Simulation summary

AlNOF4 (Pmmn) / r2SCAN+rVV10 / ΔH_f: -2.48 eV per atom
CoCuO2 (P42/mmc) / r2SCAN+U / ΔH_f: -1.00 eV per atom
Ti2Ga2O7 (I4/m) / r²SCAN / ΔH_f: -2.75 eV per atom
BiNb7 (Im-3m) / r²SCAN / ΔH_f: 0.03 eV per atom